Calculated properties

| Compound | Case | Theory | Remark | Mixing enthalpy ΔH_mix with respect to MgSn₅O₆ and MgGe₅O₆ in the same 2D structure [meV/atom] |
|---|---|---|---|---|
| Sn₄MgGeO₆ | ultrathin sheet | HSE | doubtful: it includes the strain energy of another functional's geometry | 1.277 |